DFT results

We ran r²SCAN+rVV10 on cubic SnCaCs2Cl6 (space group No. 225) and found that its formation energy is -2.18 eV/atom.

When hexagonal NbRbCl3 (space group No. 187) is calculated with r²SCAN+rVV10, the formation energy is -1.73 eV/atom.

We ran GGA-PBE on orthorhombic Al3NiScLi (space group No. 63) and found that its formation energy is -0.43 eV/atom.

We ran r²SCAN on SrWMoO7 (space group Aem2) and found that its formation energy is -2.51 eV/atom.

We ran r²SCAN+rVV10 on BaSrI4 (space group Imma) and found that its formation energy is -1.94 eV/atom.

When monoclinic MnYLa2O6 (space group No. 14) is calculated with r²SCAN, the formation energy is -3.36 eV/atom.

When GdCu3Al2 (space group Cmmm) is calculated with r²SCAN, the formation energy is -0.42 eV/atom.

We ran r²SCAN on tetragonal CdLi2SiO4 (space group No. 121) and found that its formation energy is -2.38 eV/atom.

We ran r²SCAN+rVV10 on triclinic Sc3Li3Te2O12 (space group No. 1) and found that its formation energy is -2.51 eV/atom.

When Sr2OI3 (space group C2/m) is calculated with r²SCAN+rVV10, the formation energy is -1.99 eV/atom.

When monoclinic SnNdSb3 (space group No. 12) is calculated with r²SCAN+rVV10, the formation energy is -0.55 eV/atom.

We ran rev-vdW-DF2 on Hg3Te2I2 (space group C2) and found that its formation energy is -0.18 eV/atom.